Rb2K2AgAuSb2 (Pm) by r2SCAN meta-GGA → volume 36.1 Å3/atom
MgAgInSe2S (P1), P1-ordered, unlike-pair fraction 50% by MACE-MPA-0 (machine-learned potential) → volume 27.1 Å3/atom
TaNi7 (I4/mmm), at the lattice parameters of TaPd7 by mBEEF → net magnetization 0.42 μ_B/atom
C3Br5AuClN (P2_1/m) by r2SCAN+D4 (remark: doubtful: the cell's symmetry or starting geometry may have kept it from a lower structure) → electron effective mass m* 1.51 m_0